Formula & Space group & Case & Theory & Remark & Result \\
\hline
alpha-germanium & - & H interstitial (Hᵢ), at the measured lattice, charge 0, spin 1/2, about D3d symmetry, nucleus: Ge with 4 Ge at 2.45 Å, 4.02 Å from the atom with the most spin, mean of 12 alike & PBEsol on HSE06 geometries & this charge is never the stable one; probably depends on the cell's size; the isotropic part lacks core polarization & isotropic ⁷³Ge hyperfine constant -8.05 MHz; ⁷³Ge axial hyperfine parameter b (defined by A∥ = a + 2b) 0.02 MHz \\
hexagonal La2O3 & P-3m1 & C on O's site, net spin 0 μB at charge +4 and 1 μB at charge +3, in a metastable form at charge +4 & HISS & one charge is never the lowest (negative U); such values missed their lab check & vertical luminescence energy for conduction-band electron capture, initial defect charge +4 1.33 eV; vertical optical transition energy for electron ionization at q = +3 4.12 eV \\
amorphous In-Ga oxide (In:Ga = 1:1) & - & O atom (neighbours Ga at 1.82 Å (which has 4 O), In at 2.07 Å (5 O), In at 2.09 Å (6 O)), defect-free, quenched sample 7 & r2SCAN meta-GGA & not checked against measurements; a learned potential made the glass & initial-state ΔBE(O 1s) vs. the O mean in the defect-free film -0.03 eV \\
cubic scandium oxide & - & Zr-N pair (ZrSc–NO), charge 0, C1 symmetry, atom: the defect's N, with 1 Zr and 3 Sc as neighbours & r2SCAN meta-GGA & - & Einstein frequency along the stiffest axis (all other atoms fixed) 678 cm⁻¹; single-atom vibrational frequency along the axis of intermediate stiffness with all other atoms frozen 545 cm⁻¹; single-atom vibrational frequency in the softest direction with all other atoms frozen 490 cm⁻¹ \\